Calculations on the gas-phase dissociative ionization e⁻ + Al(CH2tBu)Cl2 → AlCl2 + CH2tBu⁺ (rearranged) + 2 e⁻ with PBE0-D3(BJ)//ωB97X-D3(BJ) (remark: not checked against measurements) yield a thermochemical threshold energy at 0 K of 9.71 eV.
With CCSD(T)//ωB97X-D3(BJ), we obtain for the gas-phase dissociative electron attachment e⁻ + SnMeI2 → SnMeI + I⁻ (remark: not checked against measurements) a thermochemical threshold energy at 0 K of -1.60 eV.
With B2GP-PLYP-D3(BJ)//ωB97X-D3(BJ), we obtain for the gas-phase dissociative ionization e⁻ + AlMeBr2 → AlBr2 + CH3⁺ + 2 e⁻ (remark: not checked against measurements) a thermochemical threshold energy at 0 K of 13.19 eV.
With ωB97M-V//ωB97X-D3(BJ), we obtain for the gas-phase ion-pair formation e⁻ + SiMe3(nPr) → SiMe2(nPr)⁺ + CH3⁻ + e⁻ (remark: not checked against measurements) a thermochemical threshold energy at 0 K of 9.83 eV.
Calculations on the process SiH3(NC4H8)(g) + e⁻ → SiH3(g) + NC4H8⁺(g, rearranged) + 2e⁻ (ligand: pyrrolidino) with ωB97M-V//ωB97X-D3(BJ) (remark: not checked against measurements) yield a thermochemical threshold energy at 0 K of 8.99 eV.
Calculations on dissociative electron ionisation of an isolated ZrO(OH) molecule into ZrO⁺, neutral OH and 2 outgoing electrons with PBE0-D3(BJ)//ωB97X-D3(BJ) (remark: not checked against measurements) yield a thermochemical threshold energy at 0 K of 11.83 eV.
With CCSD(T)//ωB97X-D3(BJ), we obtain for the gas-phase ion-pair formation e⁻ + GeHF2 → GeF2⁺ + H⁻ + e⁻ (remark: not checked against measurements) a thermochemical threshold energy at 0 K of 11.87 eV.
With CCSD(T)//ωB97X-D3(BJ), we obtain for the gas-phase dissociative ionization e⁻ + Sn(tBu) → Sn⁺ + tBu + 2 e⁻ (remark: not checked against measurements) a thermochemical threshold energy at 0 K of 8.97 eV.
With r2SCAN-D4//ωB97X-D3(BJ), we obtain for dissociative electron ionisation of an isolated PCl2(NCO) molecule into PCl2⁺, neutral NCO and 2 outgoing electrons (remark: not checked against measurements) a thermochemical threshold energy at 0 K of 12.11 eV.
With PBE0-D3(BJ)//ωB97X-D3(BJ), we obtain for the gas-phase dissociative electron attachment e⁻ + HfO(OH) → HfO + OH⁻ (remark: not checked against measurements) a thermochemical threshold energy at 0 K of 3.21 eV.
With B2GP-PLYP-D3(BJ)//ωB97X-D3(BJ), we obtain for dissociative electron ionisation of an isolated ZrS molecule (products: Zr, S⁺, 2 e⁻) (remark: not checked against measurements; a ground state's spin is unsure; an atom's spin-orbit lowering may be too small) a thermochemical threshold energy at 0 K of 15.91 eV.
With B2GP-PLYP-D3(BJ)//ωB97X-D3(BJ), we obtain for the gas-phase ion-pair formation e⁻ + Fe(CO)4(NCMe) → Fe(CO)4⁻ + MeCN⁺ + e⁻ (NCMe: acetonitrile) (remark: not checked against measurements; the double hybrid and the other functionals disagree; spin-contaminated) a thermochemical threshold energy at 0 K of 12.39 eV.
With ωB97M-V//ωB97X-D3(BJ), we obtain for the gas-phase dissociative ionization e⁻ + SiH2(NMe2)2 → SiH(NMe2)2⁺ + H + 2 e⁻ (remark: not checked against measurements) a thermochemical threshold energy at 0 K of 9.28 eV.
With CCSD(T)//ωB97X-D3(BJ), we obtain for the gas-phase dissociative electron attachment e⁻ + GeCl2(OMe) → GeCl(OMe) + Cl⁻ (remark: not checked against measurements) a thermochemical threshold energy at 0 K of -1.74 eV.
With ωB97M-V//ωB97X-D3(BJ), we obtain for the gas-phase dissociative electron attachment e⁻ + Zr(NMe2)2(OH) → Zr(NMe2)(OH) + NMe2⁻ (remark: not checked against measurements; a ground state's spin is unsure; spin-contaminated) a thermochemical threshold energy at 0 K of 3.44 eV.
Calculations on the gas-phase ion-pair formation e⁻ + Si(SiMe3)F3 → SiF3⁻ + SiMe3⁺ + e⁻ with PBE0-D3(BJ)//ωB97X-D3(BJ) (remark: not checked against measurements) yield a thermochemical threshold energy at 0 K of 7.57 eV.
Calculations on the dissociation of an isolated ReO3F molecule into ReO3 and F⁻ upon capture of a free electron with CCSD(T)//ωB97X-D3(BJ) (remark: not checked against measurements; some of this molecule's thresholds have a large triples correction) yield a thermochemical threshold energy at 0 K of 2.04 eV.
Calculations on the dissociative attachment of a free electron to GeFI3 (gas phase, products GeFI2⁻ and I) with B2GP-PLYP-D3(BJ)//ωB97X-D3(BJ) (remark: not checked against measurements) yield a thermochemical threshold energy at 0 K of -1.27 eV.
Calculations on the dissociative attachment of a free electron to HfF3Cl (gas phase, products HfF2Cl⁻ and F) with CCSD(T)//ωB97X-D3(BJ) (remark: not checked against measurements) yield a thermochemical threshold energy at 0 K of 5.54 eV.
Calculations on the gas-phase dissociative ionization e⁻ + CH2SH → CH2 + SH⁺ + 2 e⁻ (parent molecule: sulfanylmethyl radical) with ωB97M-V//ωB97X-D3(BJ) (remark: not checked against measurements) yield a thermochemical threshold energy at 0 K of 14.25 eV.
Calculations on the NCO⁻ + ZrCl3 fragmentation channel in DEA to gaseous ZrCl3(NCO) with ωB97M-V//ωB97X-D3(BJ) (remark: not checked against measurements) yield a thermochemical threshold energy at 0 K of 1.48 eV.
Calculations on the gas-phase dissociative electron attachment e⁻ + SnF4(NMe3) → SnF3(NMe3)⁻ (as loosely held pieces) + F with ωB97M-V//ωB97X-D3(BJ) (remark: not checked against measurements) yield a thermochemical threshold energy at 0 K of 1.57 eV.
Calculations on the gas-phase ion-pair formation e⁻ + Zr(OEt)4 → Zr(OEt)3⁺ + OEt⁻ + e⁻ with ωB97M-V//ωB97X-D3(BJ) (remark: not checked against measurements) yield a thermochemical threshold energy at 0 K of 9.00 eV.
Calculations on dissociative electron ionisation of an isolated RhF(CO)3 molecule into RhF(CO)2⁺, neutral CO and 2 outgoing electrons with PBE0-D3(BJ)//ωB97X-D3(BJ) (remark: not checked against measurements) yield a thermochemical threshold energy at 0 K of 10.73 eV.